According to rev-vdW-DF2, an ordered monolayer of the alcohol C4H10O (R-OH → RO* + ½ H2, R = butyl) on Ru(0001) (clean surface) (areal density 5.29 nm⁻², 1-molecule supercell) (remark: this kind of calculation missed its lab check; such changes were mostly too negative) has a work-function modification Δϕ due to the coating of -2.23 eV.
At the optB88-vdW//rev-vdW-DF2 level, AlHF(ads) → AlF(ads) + H(ads) on Al-terminated Al<sub>3</sub>Ti(110) (remark: this method puts whole depositions too far uphill) shows a reaction energy relative to isolated adsorbed species, without coadsorbate interactions of 0.20 eV.
According to r²SCAN+rVV10, Be-Ti co-doped wurtzite GaN with 16.7% Be and 16.7% Ti on the cation sites (stress-free, Ga<sub>32</sub>Be<sub>8</sub>Ti<sub>8</sub>N<sub>48</sub> SQS supercell, one configuration) has an average Born dynamical charge of N transverse to the c axis of -2.72 e and a mean transverse (Born) effective charge Z*<sub>T</sub> of N for displacement and polarization along c of -2.90 e.
According to optB88-vdW on rev-vdW-DF2 geometries, an ordered monolayer of the alkyne C20H38 (R-C≡CH → RCC* + ½ H2, R = octadecyl) on bare Cu(111) (5.21 molecules per nm², 2 per cell) (remark: not checked against measurements; noisy by about 0.05 eV) has a substrate workfunction (WF) before SAM deposition of 5.11 eV.
According to rev-vdW-DF2, an ordered monolayer of the phosphonic acid C6H7O3P (R-PO(OH)2 → RPO3H* + ½ H2, R = phenyl) on bare Mo(110) (4.09 molecules per nm², 2 per cell) (remark: this kind of calculation missed its lab check; such tilts were far too large) has a mean tilt angle θ of the tails relative to the surface normal of 6.5 deg.
According to ωB97X-D3(BJ), gaseous GeMeF3 (name: trifluoro(methyl)germane) has a Hirshfeld partial charge on germanium of 0.65 e, a Hirshfeld partial charge on the methyl (Me) ligand of 0.03 e and a Hirshfeld partial charge on each fluorine atom of -0.23 e.
At the CCSD(T)//ωB97X-D3(BJ) level, dissociative electron attachment to gas-phase Si<sub>2</sub>H<sub>5</sub>(NiPr<sub>2</sub>) forming SiH<sub>3</sub>⁻ and SiH<sub>2</sub>(NiPr<sub>2</sub>) (parent molecule: (diisopropylamino)disilane) (remark: not checked against measurements) shows a 0 K thermochemical limit for the reaction of 1.76 eV.
At the DFT-r2SCAN level, O vacancy near the amorphous Al<sub>2</sub>O<sub>3</sub>/amorphous InGaZnO<sub>4</sub> interface (a-Al<sub>2</sub>O<sub>3</sub> side of interface 2, d = 2.0 Å) (remark: one site in one model; one charge is only metastable; the same calculation in HSE06 missed its lab check) shows a thermodynamic charge-state transition energy (+1/0) measured from the valence band top of amorphous InGaZnO<sub>4</sub> of 2.06 eV.
At the RPBE level, a lone Ru ad-atom directly on TiN(100), with no layer in between (no chemical reaction with the support) (remark: the same calculation in r2SCAN+rVV10 missed its lab check) shows an adatom binding energy E<sub>b</sub>, free-atom reference (positive = bound) of 3.14 eV.
According to optB86b-vdW on r²SCAN geometries, Ru migration by the vacancy mechanism in NbC [Fm-3m] (on Nb's site, paired with a vacancy of Nb) (remark: not checked against measurements) has a binding energy of the solute–vacancy pair (positive values mean binding) of 0.19 eV.
At the r²SCAN-D4//ωB97X-D3(BJ) level, the gas-phase dissociative ionization e⁻ + ZrCl2(NEt2) → ZrCl2⁺ + NEt2 + 2 e⁻ (remark: not checked against measurements) shows a 0 K thermochemical limit for the reaction of 11.14 eV.
According to ωB97M-V//ωB97X-D3(BJ), gaseous FeOF (name: fluorooxoiron) (remark: a ground state's spin is unsure; spin-contaminated) has a ΔE<sub>relax</sub> (cation, neutral geometry → cation geometry) of -0.33 eV.
According to DFT (LDA), t-Hf<sub>0.5</sub>Zr<sub>0.5</sub>O<sub>2</sub>:Cd (P42/nmc) with 9.38% Cd on the cation sublattice and 4.69% charge-compensating V_O on the O sublattice (stress-free, Zr<sub>15</sub>Hf<sub>14</sub>Cd<sub>3</sub>O<sub>61</sub> SQS supercell, one configuration) (remark: not checked against measurements; the tetragonal cell is distorted, and is tetragonal only on average; the cell is held, and may deform if free) has a tr(ε<sub>∞</sub>)/3 of 5.28.
According to scalar-relativistic Hartree-Fock, an isolated pair of neutral Ni and Mo atoms (lowest electronic state found, relative to the separate atoms) (remark: not checked against measurements) has a V(r = 1.2 Å) of 45.88 eV, a V(r = 1.3 Å) of 30.75 eV, a V(r = 1.4 Å) of 21.52 eV, a V(r = 1.5 Å) of 15.91 eV, a V(r = 1.6 Å) of 11.93 eV and a V(r = 1.8 Å) of 6.736 eV.
According to rev-vdW-DF2, the reaction SiHI* → SiI* + H* on Si-terminated IrSi(011) (axes b < a < c) (remark: this method missed its lab check; the saddle has no imaginary mode on a rigid slab) has an activation energy from the adsorbed reactant of 0.44 eV.
According to B2GP-PLYP-D3(BJ)//ωB97X-D3(BJ), gas-phase dissociative attachment (e + Co(CO)<sub>3</sub>(NO) → NO + Co(CO)<sub>3</sub>⁻) (remark: not checked against measurements; the double hybrid and the other functionals disagree) has a 0 K thermochemical limit for the reaction of -3.13 eV.
According to DFT (LDA), wurtzite AlN with Sr on 25% of the cation sites and Hf on 25% of the cation sites (stress-free, one quasi-random Al24Sr12Hf12N48 cell) (remark: not checked against measurements) has an a of 3.423 angstrom and a c of 5.198 angstrom.
At the DD-RSH-CAM level, the Mo interstitial (Mo<sub>i</sub>) in cubic ordered InAs<sub>0.25</sub>P<sub>0.75</sub> [No. 215] (chemically ordered alloy) (remark: a lower state may be missing; this method missed its lab check) shows a highest stable defect charge state of 3 e and a lowest stable charge state q of 0.00 e.
At the r²SCAN-D4//PBE0-D3(BJ) level, the gas-phase reaction GeH2F2 → GeHF2 + H shows a reaction enthalpy for bond cleavage at 298 K of 335.2 kJ mol⁻¹.
At the r²SCAN+rVV10 level, a C atom (in a molecule with no bond to the surface; bonded to 2 O and C) of intact adsorbed EtCOOH on α-cristobalite SiO2(101) with 4.9 single silanols per nm² (coverage 0.61 per nm²) shows a distance from C to its nearest bonded O neighbour of 1.23 angstrom, a maximum C–O bond length of 1.32 angstrom, a d_C-C of 1.50 angstrom and a perpendicular height above the outermost heavy atom of the adsorbate-free substrate of 1.4 angstrom.
According to B2GP-PLYP-D3(BJ)//ωB97X-D3(BJ), the gas-phase dissociative electron attachment e⁻ + IrOBr4 → IrBr4⁻ + O (remark: not checked against measurements) has a 0 K thermochemical limit for the reaction of -0.86 eV.
At the DFT-r2SCAN level, wurtzite ZnO doped with 8.33% Be on the cation sites ((0001) film, 0% biaxial strain, one Zn<sub>44</sub>Be<sub>4</sub>O<sub>48</sub> SQS, single-domain) (remark: not checked against measurements) shows a piezoelectric coefficient e<sub>33</sub> of 1.22 C/m2, a piezoelectric coefficient e<sub>31</sub> of -0.62 C/m2, a piezoelectric coefficient e<sub>15</sub> of -0.48 C/m2 and an e<sub>31</sub>,f of -1.21 C/m2.
According to scalar-relativistic ωB97M-V, a single gas-phase pair of neutral Mg and Rh atoms (lowest-energy state found, zero impact parameter, as a function of c.m. collision energy) (remark: not checked against measurements) has a r<sub>min</sub> at 1000 eV of 0.507 angstrom and a r<sub>min</sub> at 3000 eV of 0.3375 angstrom.
According to r²SCAN-D4//ωB97X-D3(BJ), gaseous Cr(CO)3⁻ (sextet, anion of: tricarbonylchromium) (remark: a ground state's spin is unsure) has a relative electronic energy of the doublet (sextet = 0) of 0.00 eV.
At the PBEsol on HSE06 geometries level, Ti on Si's site next to a vacancy of N in beta-Si3N4 [P63/m] (charge -2, spin 1/2, on the N site with 3 Si at a mean 1.74 Å, about Cs symmetry, nucleus: Si with 4 N at 1.67 to 1.75 Å, 2.99 Å from the atom with the most spin, mean of 2 alike) (remark: the isotropic part lacks core polarization) shows a ²⁹Si Fermi contact term of -13.4 MHz and a silicon-29 dipolar hyperfine coupling constant (A∥ − A<sub>iso</sub>)/2 of -0.69 MHz.
According to PBEsol + Boltzmann transport with a constant mean free path, HfIr3 [Pm-3m] (r2SCAN structure) (remark: not checked against measurements) has an orbital contribution to the transverse MR ratio (3-axis avg., B·λ = 100 T·nm) of 0.94 %, an orbital contribution to the transverse MR ratio (3-axis avg., B·λ = 1000 T·nm) of 31 %, a three-axis-averaged longitudinal orbital magnetoresistance at Bλ = 100 T·nm of 0.43 % and a three-axis-averaged longitudinal orbital magnetoresistance at Bλ = 1000 T·nm of 7.2 %.
According to RPBE//rev-vdW-DF2, CH<sub>3</sub>O adlayer on the Al/Co-terminated CoAl(110) surface (slab area 0.91 × 10⁻¹⁴ cm² per cell) (remark: not checked against measurements; the surface itself rearranges; the program warned about an electronic state) has an adsorbate formation energy, averaged over all adsorbates at 12.1/nm², with respect to CH<sub>4</sub>(g), H<sub>2</sub>O(g) and H<sub>2</sub>(g) of 1.80 eV.
According to r²SCAN+rVV10 on rescaled rev-vdW-DF2 geometries, S in place of one Si atom 4.2 Å below the Si-terminated MnP-type RhSi(011) surface (axes b < a < c) (remark: the same calculation in rev-vdW-DF2 missed its lab check on pure metals; run without spin, though it may be magnetic) has an E<sub>sub</sub> (S from H<sub>2</sub>S(g) − H<sub>2</sub>(g), Si to Si(s)) of 1.24 eV.
According to r²SCAN + T-matrix and Boltzmann transport, V_N in wurtzite aluminum nitride (charge state +1, free-carrier scattering neglected, defect concentration 1 × 10²⁰ cm⁻³, T = 300 K, RTA) (remark: this method missed its lab check on dopants that give free carriers; the defect's scattering is probably a little low; a lower structure may have been missed; this charge state may not be the stable one) has a cut-off frequency below which phonon modes account for 50% of the lattice heat conduction of 3.4 THz and a phonon mean-free-path threshold below which 50% of heat conduction occurs of 600 nm.
According to optB88-vdW//r²SCAN+rVV10, an inhibitor layer of pivalic acid (bound by tBuCOOH + OH* → C5H9O2* + H2O) on amorphous Al<sub>2</sub>O<sub>3</sub> surface bearing 7.2 OH groups per nm² (1.11 nm² of surface per supercell) (remark: r2SCAN+rVV10 missed its lab check on layers' densities and losses; one patch of a glass that a learned potential made; the slab has a lower form) has a saturation packing density, limited by available sites or by a loss of over 1.0 eV in energy gain relative to the first molecule of 3.6 molecules per nm².
According to transition-state theory on optB88-vdW//r²SCAN+rVV10 (no better than guessing on published processes), the initial uptake of tricarbonyl(trimethylenemethane)ruthenium after the inhibitor trimethoxy(propyl)silane (100 Pa; a full layer wherever it stays) on bare Ru(0001) versus amorphous Ta2O5 with 4.7 OH per nm² (precursor at 10 Pa) (remark: r2SCAN+rVV10 missed its lab check on sticking probabilities; first steps on ideal surfaces, not a film's selectivity; one patch of a glass that a learned potential made; the slab has a lower form; this approach missed its lab check on selectivity; uptake on Ru(0001) may be too high; uptake on Ta2O5 may be too high) has a log10(R_Ru(0001)/R_Ta<sub>2</sub>O<sub>5</sub>) for uptake at 150 °C of 4.0.
According to ωB97M-V/SMD//B3LYP-D4, the third intermediate in the aqueous cleavage of the Si-N bond of SiF3-N(SiH3)2 (a cluster model of silicon nitride) by acid hydrolysis with H3O⁺ (3 further explicit waters, etchant at 1 mol/L, associative path; at this point: adduct) has a WBI of the Si–N bond to the leaving group of 0.45, an IAO charge on the central Si atom of 2.01 e, a q<sub>IAO</sub>(leaving N) of -1.10 e and a WBI of the newly formed Si–O bond of 0.70.